Calculated properties

According to LDA, C11H15CuCl2N2O2 in P1, No. 1 (remark: doubtful: it includes the strain energy of another functional's geometry) has an E_f of -0.31 eV per atom.

At the HSE06 level, Nb3 W5 in Im-3m, No. 229 shows a lowest optical phonon frequency at Γ (imaginary shown as negative) of 147.5 cm-1.

At the PBEsol level, Mg1 Mo1 Se4 in P2/c, No. 13 shows a near-Fermi-level density of states (DOS, window half-width ≈ 0.4 eV) of 0.467 states/eV per atom.

At the MACE-MPA-0 (machine-learned potential) level, C3 In1 Lu1 N6 in R3, No. 146 shows an E_f of -0.44 eV per atom.

According to r2SCANh, I2 Yb1 in Pnnm, No. 58 ([001]–[100] shear strain: +5.4%) (remark: 4f levels left out) has a theoretical VBM–CBM gap of 4.70 eV.

At the SCAN0 level, Ag1 Cr1 Na1 O4 in I-4, No. 82 shows a theoretical min. direct gap of 4.075 eV.

At the MACE-MPA-0 (machine-learned potential) level, S1 Se4 Sn7 Te2 in R-3m, No. 166 shows a volume of 28.6 Å^3/atom.

At the OFR2 level, B2 Hf3 in P4/mbm, No. 127 shows a volume of 14.3 Å^3/atom.

At the r2SCAN level, Ag1 Ga1 O1 S1 in P1, No. 1 (P1 site ordering, fraction of unlike pairs = 55%) (remark: doubtful: a label or description may not fit the structure that was computed) shows an optical transition energy (median) of 6.395 eV and a configurational energy (I212121 ordering taken as zero) of 5.944 meV atom⁻¹.

At the PBEsol level, Pt8Cu3AgGa4 in Immm (at 2.5 GPa) shows a near-Fermi-level density of states (DOS, window half-width ≈ 0.4 eV) of 0.260 states/eV per atom.

According to RPA@r2SCAN, C1 Cu1 N2 in P63/mmc, No. 194 has an E_f of 0.48 eV per atom.

According to PBEsol, Co5 Fe2 Ni3 in Amm2, No. 38 (lattice fixed to that of Co5Ni3Pt2) has a near-Fermi-level density of states (DOS, window half-width ≈ 0.2 eV) of 1.058 states/eV per atom, a near-E_F spin polarization of -65.88 % and a largest local magnetic moment (spin contribution) of 2.639 μB.

At the PBEsol level, Ag5 Sb1 Se4 in C2/m, No. 12 shows an E_f of -0.03 eV per atom.

According to TM, Cl6 Ga1 Sb1 in C2, No. 5 has a strong optical absorption onset E_onset at 10 μm⁻¹ of 3.341 eV, a R(589 nm) of 14.75 %, a refractive index at 589 nm of 2.247, an Im(ñ) at 589 nm of 0.000, a refractive index at 193 nm of 1.371 and an Im(ñ) at 193 nm of 1.091.

At the PBEsol level, Au2 Bi1 In1 Sn1 in C2/m, No. 12 shows a lowest optical phonon frequency at Γ (imaginary shown as negative) of 14.36 cm-1.

According to PET-OMat-S (machine-learned potential), Cr8 Nb1 in I4/mmm, No. 139 (remark: without LO-TO splitting) has a highest Γ-point phonon frequency of 344 cm-1.

At the HSE06+D3 level, Bi2 O1 S2 in P4/nmm, No. 129 shows a volume of 21.6 Å^3/atom.

At the r2SCAN level, Ge1 O4 W1 in Pnna, No. 52 ((001) biaxial strain, ε = +1%) (remark: doubtful) shows an orientationally averaged effective hole mass (harmonic average) of 2.791 m0.

At the PET-OMat-S (machine-learned potential) level, Al4 Cu1 Ge2 Lu1 in R-3m, No. 166 (remark: without LO-TO splitting) shows a highest Γ-point phonon frequency of 295 cm-1.

At the HSE06 level, Mg2 Se2 Sn3 Te3 in Immm, No. 71 ((001) biaxial strain, ε = +1.5%) shows a maximum distance from Te to its first-shell neighbors of 3.179 Å and a strain along the (001) plane normal of -0.896 %.

At the AM05 level, LaTaN2O in Fmmm (started as C2/m) shows a volume of 13.0 Å^3/atom.

According to PBEsol, B6 Nb5 in Cmmm, No. 65 (under uniaxial strain of +1.5% in the [010] direction) has a volume of 10.7 Å^3/atom.

At the r2SCAN level, Al5 As7 Ga1 In1 in R3m, No. 160 shows an orientationally averaged effective hole mass (harmonic average) of 0.300 m0, a G_VRH of 42.17 GPa, a VRH Young's modulus of 105.9 GPa, an elastic stiffness c11 of 136.0 GPa and an elastic stiffness c12 of 43.94 GPa.

According to HSE06, Ga1 Nb1 O8 Pb4 in Cmmm, No. 65 (P = 2 GPa) has an a of 5.532 Å, a cell length b of 12.87 Å, a c-axis length of 5.532 Å, a density of 9.443 g/cc, an average nearest-neighbour interatomic distance of 2.120 Å and a ⟨d⟩ from the Nb site to its 6 NNs of 1.970 Å.